DFT results

Crystal; Space group; System; Method; Remark; Result
YScV2O8 (yttrium scandium vanadium oxide); I-4; -1.5% (001) biaxial strain; DFT (PBEsol); -; static dielectric constant 20.3
Y2AlInO6 (yttrium aluminum indium oxide); Cm; -1% (100) biaxial strain; DFT (PBEsol); -; theoretical band gap 2.83 eV
MgCd2ZnSO3; Pm; +1.6% uniaxial strain along [010]; DFT (PBEsol); without LO-TO splitting; ω_max(Γ) 515 cm-1
NaLaAuSb (sodium lanthanum gold antimonide); F-43m; -; DFT (PBEsol); doubtful: the gap is so narrow that the bands may be inverted; directional harmonic mean hole mass ⟨1/m_h*⟩⁻¹ 0.463 m_e
GaAlN2; C2/m; -; DFT (PBEsol); -; B_0 189 GPa
CdSnGePAs; P1; -; r2SCAN+SOC; -; density of states within about 0.4 eV of the Fermi energy 0.080 states/eV per atom
MgPb2I6; C2/m; -1.5% uniaxial strain along [010]; PET-MAD-S 1.6+D3(BJ) (machine-learned potential); -; cell volume per atom 39.9 Å³ per atom
SrPbSSe; R3m; -; DFT (PBEsol); -; m_e* 0.22 m_e